Simulation summary

Crystal & Space group & Method & Film's extinction coefficient k at 365 nm & Film's refractive index n at 365 nm \\
\hline
Sc$_{5}$In$_{3}$ & P6$_{3}$/mcm, No. 193 & r²SCAN, with independent particles & 1.79 & 2.02 \\